GaHf2Ni2, (101) slab, roughly 12 angstroms thick, using the ordered phase's crystallographic axes, outermost nickel atoms replaced by platinum
functional: r²SCAN
calculated band gap: 0.0 eV

Al2Pd8Sb(100) surface (C2/m), 19.8 Å thin film
functional: PBEsol
work function: 4.6 eV